According to CHGNet 0.3.0 (machine-learned potential), 2H-GaAs has an elastic stiffness constant C44 of 0.75 GPa, a Poisson's ratio (Hill) of 0.404, an empirical-model Hv of 0.800 GPa, an isotropic aggregate V_P of 2.560 km/s, a transverse sound velocity v_t of the polycrystalline aggregate of 1.028 km/s and a Debye temperature from elastic constants of 120.2 K. In experiments on GaAs (F-43m), the Knoop hardness is 731 kgf/mm² (298 K) and the transverse speed of sound is 3.35 km/s (single crystal, 300 K, piezoelectrically active shear mode). In experiments on GaAs (cubic, F-43m), the longitudinal speed of sound is 5.2 km/s. In experiments on GaAs (sphalerite, F-43m), the Poisson's ratio is 0.29. In experiments on GaAs (zincblende, F-43m), the Debye temperature is 346 K (from elastic constants).
At the SevenNet-l3i5 (machine-learned potential) level, MgCo6Si6 (P6/mmm, hexagonal) shows an elastic stiffness constant C44 of 63.12 GPa.
At the CHGNet 0.3.0 (machine-learned potential) level, Mg2SSe (P-4m2, tetragonal) shows an elastic stiffness constant C44 of 10.11 GPa, a Poisson's ratio (Hill) of 0.439, an isotropic aggregate V_P of 4.773 km/s, a transverse sound velocity v_t of the polycrystalline aggregate of 1.573 km/s and a Debye temperature from elastic constants of 182.0 K.
According to Stillinger-Weber (force field), Cd3Hg3S4Se2 (P3m1) has an elastic stiffness constant C44 of 26.18 GPa.
According to EAM (force field), TiCuW2 (R3m, rhombohedral) has an elastic stiffness constant C44 of 41.04 GPa, a Poisson's ratio (Hill) of 0.334, an isotropic aggregate V_P of 3.885 km/s, a transverse sound velocity v_t of the polycrystalline aggregate of 1.941 km/s and a Debye temperature from elastic constants of 254.8 K.
According to PBEsol, In (I4/mmm) has an elastic stiffness constant C44 of 12.97 GPa. Experiment gives it a C44 of 6.55 GPa (single crystal, 293 K).
According to SevenNet-l3i5+D3(BJ) (machine-learned potential), BaGaBO3Cl2 (P6_3/m, hexagonal) has an elastic stiffness constant C44 of 7.65 GPa, a Poisson's ratio (Hill) of 0.308, an isotropic aggregate V_P of 4.053 km/s, a transverse sound velocity v_t of the polycrystalline aggregate of 2.135 km/s and a Debye temperature from elastic constants of 277.7 K.
At the PET-OMat-S (machine-learned potential) level, TaCoNiSi2 (I-4m2, tetragonal) shows an elastic stiffness constant C44 of 88.80 GPa.
According to SevenNet-0 (machine-learned potential), ZnIn6SiN8 (P3m1, trigonal) has an elastic stiffness constant C44 of 48.62 GPa.
According to PET-OMAD-S (machine-learned potential), In2BP3 (P3m1) has an elastic stiffness constant C44 of 29.35 GPa.
At the GFN1-xTB (tight binding) level, 2H-AlP shows an elastic stiffness constant C44 of 30.60 GPa, a Poisson's ratio (Hill) of 0.272, an empirical-model Hv of 5.583 GPa, an isotropic aggregate V_P of 7.267 km/s, a transverse sound velocity v_t of the polycrystalline aggregate of 4.065 km/s and a Debye temperature from elastic constants of 484.4 K. In experiments on AlP (F-43m), the microindentation hardness is 5.5 GPa and the Debye temperature is 687 K (300 K).
At the EAM (force field) level, PtPdNi2 (R3m, rhombohedral) shows an elastic stiffness constant C44 of 52.81 GPa, a Poisson's ratio (Hill) of 0.359, an isotropic aggregate V_P of 4.445 km/s, a transverse sound velocity v_t of the polycrystalline aggregate of 2.084 km/s and a Debye temperature from elastic constants of 297.1 K.